When YAgCuPb (F-43m) is calculated with MACE-MPA-0 (machine-learned potential), the ΔH_f is -0.21 eV per atom. When Cr6GaPd (Pm-3, cubic) is calculated with AM05 (remark: doubtful: it includes the strain energy of another functional's geometry), the ΔH_f is 0.05 eV per atom.